{"compound": "gaseous BH2(CO)⁺", "system": "singlet, cation of: carbonyldihydridoboron", "method": "ωB97X-D3(BJ)", "Hirshfeld charge on the B atom [e]": 0.41, "Hirshfeld charge on each H atom [e]": 0.04, "Hirshfeld charge on the carbonyl ligand [e]": 0.51}
{"compound": "gaseous BH3(thf)", "system": "name: trihydrido(tetrahydrofuran)boron", "method": "ωB97X-D3(BJ)", "Hirshfeld charge on the B atom [e]": -0.06, "Hirshfeld charge on each lone H on the central B [e]": -0.10, "Hirshfeld charge on the tetrahydrofuran ligand [e]": 0.38}